DFT results

[r²SCAN+rVV10] Pa1 Te8 Tl4 Y3 (space group R3̄m): mean Bader basin volume (Tl) = 31.9 Å³, mean Bader basin volume (Y) = 16.8 Å³, mean Bader basin volume (Pa) = 24.2 Å³, mean Bader basin volume (Te) = 43.5 Å³
[r²SCAN+rVV10] Cl6 Cs1 Ru1 (space group R3̄m): mean Bader basin volume (Cs) = 34.6 Å³, mean Bader basin volume (Ru) = 11.8 Å³, mean Bader basin volume (Cl) = 29.6 Å³
[r²SCAN+rVV10] C₁₅H₁₀N₂S (space group P1̄): mean Bader basin volume (C) = 10.5 Å³, mean Bader basin volume (H) = 6.2 Å³, mean Bader basin volume (N) = 18.5 Å³, mean Bader basin volume (S) = 25.1 Å³
[r2SCAN] Eu1 Na1 O7 P2 (space group P2₁/c): mean Bader basin volume (Na) = 8.3 Å³, mean Bader basin volume (Eu) = 15.2 Å³, mean Bader basin volume (P) = 2.8 Å³, mean Bader basin volume (O) = 15.6 Å³
[r²SCAN+rVV10] Na2ScGaI6 (space group R3): mean Bader basin volume (Na) = 10.1 Å³, mean Bader basin volume (Sc) = 11.6 Å³, mean Bader basin volume (Ga) = 24.2 Å³, mean Bader basin volume (I) = 51.2 Å³
[r²SCAN+rVV10] Fr1 S3 V1 (space group P1̄): mean Bader basin volume (Fr) = 41.3 Å³, mean Bader basin volume (V) = 9.6 Å³, mean Bader basin volume (S) = 29.4 Å³
[r2SCAN] Gd2CuO4 (space group I4/mmm): mean Bader basin volume (Gd) = 14.0 Å³, mean Bader basin volume (Cu) = 11.7 Å³, mean Bader basin volume (O) = 12.4 Å³
[r2SCAN] Ca6 Sr1 Zn2 (space group C2/m): mean Bader basin volume (Sr) = 27.3 Å³, mean Bader basin volume (Ca) = 26.9 Å³, mean Bader basin volume (Zn) = 66.8 Å³
[r2SCAN] Ra4SrH10 (space group R-3m): mean Bader basin volume (Ra) = 33.8 Å³, mean Bader basin volume (Sr) = 21.6 Å³, mean Bader basin volume (H) = 16.7 Å³
[r²SCAN+rVV10] As1 Ga1 La2 (space group Cmcm): mean Bader basin volume (La) = 25.1 Å³, mean Bader basin volume (Ga) = 30.6 Å³, mean Bader basin volume (As) = 36.5 Å³
[r2SCAN] Ga2 Ru3 Zr1 (space group P4/mmm): mean Bader basin volume (Zr) = 12.2 Å³, mean Bader basin volume (Ru) = 17.7 Å³, mean Bader basin volume (Ga) = 11.7 Å³
[r2SCAN] Al4 Ir1 Np1 Si2 (space group P4/mmm): mean Bader basin volume (Np) = 22.0 Å³, mean Bader basin volume (Ir) = 39.6 Å³, mean Bader basin volume (Al) = 7.0 Å³, mean Bader basin volume (Si) = 25.6 Å³